At the r2SCAN level, Ga<sub>4</sub>Mg<sub>3</sub>Y<sub>2</sub> in Cmce, orthorhombic shows an Y 4d orbital occupancy per atom of 2.2, a DOS-weighted average of E − E<sub>F</sub> over occupied Y 4d states of -1.79 eV, a Ga 4s orbital occupancy per atom of 1.3, a DOS-weighted average of E − E<sub>F</sub> over occupied Ga 4s states of -6.26 eV, a Ga 4p orbital occupancy per atom of 2.7 and a DOS-weighted average of E − E<sub>F</sub> over occupied Ga 4p states of -2.41 eV.
According to r2SCAN, PaNa<sub>5</sub>S<sub>5</sub> in C2/m, monoclinic has a Pa 6d orbital occupancy per atom of 2.8, a Pa 5f orbital occupancy per atom of 1.7, a normalized first moment of the occupied Pa 5f projected density of states about the VBM of -0.89 eV, a S 3p orbital occupancy per atom of 4.9 and a normalized first moment of the occupied S 3p projected density of states about the VBM of -1.26 eV.
At the r2SCAN level, RuGdB<sub>2</sub> in Pnma, orthorhombic shows a Gd 5d orbital occupancy per atom of 2.1, a DOS-weighted average of E − E<sub>F</sub> over occupied Gd 5d states of -2.84 eV, a Gd 4f orbital occupancy per atom of 7.1, a DOS-weighted average of E − E<sub>F</sub> over occupied Gd 4f states of -4.33 eV, a Ru 4d orbital occupancy per atom of 7.1 and a DOS-weighted average of E − E<sub>F</sub> over occupied Ru 4d states of -2.69 eV.
According to r2SCAN, Sn<sub>3</sub>Ca<sub>4</sub>Sr<sub>3</sub>N<sub>2</sub> in Cmmm, orthorhombic has a Sn 5s orbital occupancy per atom of 1.7, a DOS-weighted average of E − E<sub>F</sub> over occupied Sn 5s states of -6.88 eV, a Sn 5p orbital occupancy per atom of 3.8, a DOS-weighted average of E − E<sub>F</sub> over occupied Sn 5p states of -1.53 eV, a N 2p orbital occupancy per atom of 4.9 and a DOS-weighted average of E − E<sub>F</sub> over occupied N 2p states of -1.80 eV.